First-principles data

[DFT-PBE] HfZr₂CN₂(010) surface (Imm2), slab thickness = 4.6 Å: calculated bandgap = 0.00 eV
[DFT-PBE] Cu2CdSn (P-6m2), (11-20) surface, 6.3 Å film: mean NN distance = 2.577 Å, distance between the top and bottom atomic planes of the slab = 4.168 Å, shortest interatomic contact = 2.473 Å